| formula | space group | experimental value | functional | result |
|---|---|---|---|---|
| Mn4OF6 | P42/nmc | - | r2SCAN+U | ρ$_{calc}$ 4.39 g/cc; decomposition energy ΔE$_{d}$ (compound minus competing phases) 4 meV per atom |
| Sc5Bi4Te | I4/m | - | r2SCAN+rVV10 | ρ$_{calc}$ 7.46 g/cc; decomposition energy ΔE$_{d}$ (compound minus competing phases) 8 meV per atom; E$_{coh}$ 4.34 eV atom⁻¹; D(E$_{F}$) 0.29 per eV per atom |
| ZrNiSb | Pnma | - | r2SCAN | ρ$_{calc}$ 8.45 g/cc; decomposition energy ΔE$_{d}$ (compound minus competing phases) 42 meV per atom; E$_{coh}$ 4.98 eV atom⁻¹; D(E$_{F}$) 0.48 per eV per atom |
| Ca$_{2}$Pd$_{3}$Bi$_{4}$ | No. 139 | - | r2SCAN | ρ$_{calc}$ 8.94 g/cc; decomposition energy ΔE$_{d}$ (compound minus competing phases) 32 meV per atom; E$_{coh}$ 3.43 eV atom⁻¹; D(E$_{F}$) 0.42 per eV per atom |
| BaFe2O4 | Cmc21 | density = 4.806 g/cm³ (orthorhombic, X-ray density, XRD Rietveld refinement) | r2SCAN+U | ρ$_{calc}$ 4.77 g/cc; decomposition energy ΔE$_{d}$ (compound minus competing phases) -24 meV per atom |
| Pd$_{6}$Cd$_{2}$H | No. 225 | - | r2SCAN | ρ$_{calc}$ 11.10 g/cc; decomposition energy ΔE$_{d}$ (compound minus competing phases) 15 meV per atom; E$_{coh}$ 3.52 eV atom⁻¹; D(E$_{F}$) 0.70 per eV per atom |
| TbS | No. 221 | TbS (NaCl type, Fm-3m): density = 7.56 g/cm³ | r2SCAN | ρ$_{calc}$ 8.00 g/cc; decomposition energy ΔE$_{d}$ (compound minus competing phases) 375 meV per atom; D(E$_{F}$) 0.40 per eV per atom |
| ZnAl$_{2}$GeN$_{4}$ | No. 121 | - | r2SCAN+rVV10 | ρ$_{calc}$ 4.77 g/cc; decomposition energy ΔE$_{d}$ (compound minus competing phases) 9 meV per atom; E$_{coh}$ 5.08 eV atom⁻¹ |
| ScMoSi | P4/nmm | - | r2SCAN | ρ$_{calc}$ 5.43 g/cc; decomposition energy ΔE$_{d}$ (compound minus competing phases) 74 meV per atom; E$_{coh}$ 5.36 eV atom⁻¹; D(E$_{F}$) 0.68 per eV per atom |
| 1T-TiTe2 | P-3m1 | density = 6.28 g/cm³, cohesive energy = 3.84 eV per atom (heats of formation) | r2SCAN+rVV10 | ρ$_{calc}$ 6.14 g/cc; decomposition energy ΔE$_{d}$ (compound minus competing phases) -35 meV per atom; E$_{coh}$ 4.14 eV atom⁻¹; D(E$_{F}$) 0.42 per eV per atom |
| ZnGa2TeSe3 | P2/m | - | r2SCAN+rVV10 | ρ$_{calc}$ 5.40 g/cc; decomposition energy ΔE$_{d}$ (compound minus competing phases) 96 meV per atom; E$_{coh}$ 3.21 eV atom⁻¹ |
| pyrite-type OsSe$_{2}$ | - | cohesive energy = 4.42 eV per atom (heats of formation) | r2SCAN | ρ$_{calc}$ 10.84 g/cc; decomposition energy ΔE$_{d}$ (compound minus competing phases) -108 meV per atom; E$_{coh}$ 4.66 eV atom⁻¹; D(E$_{F}$) 0.02 per eV per atom |
| mazorite (Ba$_{3}$(PO$_{4}$)$_{2}$) | - | density = 5.25 g/cm³ | r2SCAN | ρ$_{calc}$ 5.22 g/cc; decomposition energy ΔE$_{d}$ (compound minus competing phases) -144 meV per atom; E$_{coh}$ 5.89 eV atom⁻¹ |
| Cu$_{2}$ZnSnTe$_{2}$Se$_{2}$ | No. 5 | - | r2SCAN | ρ$_{calc}$ 5.84 g/cc; decomposition energy ΔE$_{d}$ (compound minus competing phases) 35 meV per atom; E$_{coh}$ 3.12 eV atom⁻¹ |
| Cr$_{2}$Pt$_{2}$AlGe | No. 187 | - | r2SCAN | ρ$_{calc}$ 11.04 g/cc; decomposition energy ΔE$_{d}$ (compound minus competing phases) -29 meV per atom; E$_{coh}$ 4.87 eV atom⁻¹; D(E$_{F}$) 0.33 per eV per atom |
| Cd$_{2}$Sn$_{2}$Sb$_{3}$As | No. 5 | - | r2SCAN+rVV10 | ρ$_{calc}$ 5.73 g/cc; decomposition energy ΔE$_{d}$ (compound minus competing phases) 9 meV per atom; E$_{coh}$ 2.71 eV atom⁻¹ |